{"formula": "Ba₄PoTe₃", "sg": "Pm3̄m", "xc": "r2SCAN+D3(BJ)", "calculated band-gap energy [eV]": 1.91}
{"formula": "Lu₂O₂Te", "sg": "P3̄m1", "case": "ε_biax = +1% in the (101̄0) plane, all other strains zero", "xc": "r2SCAN+D4", "calculated band-gap energy [eV]": 0.58}
{"formula": "Cd₄S₅Zn", "sg": "I4̄m2", "xc": "DFT-PBEsol", "calculated band-gap energy [eV]": 1.13}
{"formula": "Ca₂O₃Sc", "sg": "Immm", "xc": "HSE12", "calculated band-gap energy [eV]": 0.00}